Computed values

Formula	System	Theory	Nearest-neighbor S-In distance (charge state 0) [Å]	Δr(S) from the lattice site, q = 0 [Å]
cubic indium oxide	S$_\text{O}$ center	HSE06	2.35	0.22